Calculated properties

SiH$_3$Cl(ads) → SiH$_2$Cl(ads) + H(ads) on tetragonal MoSi$_2$(112) (Si termination, Si precoverage 16.9 nm⁻²) (1.24 nm² cell) was studied in RPBE//rev-vdW-DF2 (remark: the surface itself rearranges; the layer rearranges into a lower form than its reference; the layer has a lower arrangement that the search missed; counts from the reactant's rearranged layer; the reactant is unbound in this method, so this means little), where its intrinsic activation energy of the surface step, from the adsorbed reactant equals 0.47 eV.

Within r2SCAN+rVV10//rev-vdW-DF2, the reaction SiClI(a) → SiI(a) + Cl(a) on δ-Ni$_2$Si(100), Ni termination, b < a < c axis convention (remark: the same calculation in rev-vdW-DF2 missed its lab check; an adsorbate has partly split) is found to have an intrinsic activation energy of the surface step, from the adsorbed reactant of 0.74 eV.

the reaction SiCl2* → SiCl* + Cl* on Rh(111) precovered with 15.9 Si per nm² (1.01 nm² cell) was studied in optB88-vdW//rev-vdW-DF2 (remark: the same calculation in rev-vdW-DF2 missed its lab check on clean surfaces' barriers), where its intrinsic activation energy of the surface step, from the adsorbed reactant equals 0.42 eV, its E$_a$,rev (from separately adsorbed products) equals 0.19 eV, its transition-state energy referenced to the vapour-phase reactant equals -1.29 eV and its E$_{TS}$(covered) − E$_{TS}$(clean), both relative to the gas phase equals 1.94 eV.

Within rev-vdW-DF2, the surface reaction AlI$_3$_ads → AlI$_2$_ads + I_ads on single-crystal Cu(111) (remark: this method missed its lab check; it probably has a faster way to split) is found to have an intrinsic activation energy of the surface step, from the adsorbed reactant of 0.08 eV and a transition-state energy referenced to the vapour-phase reactant of -2.28 eV.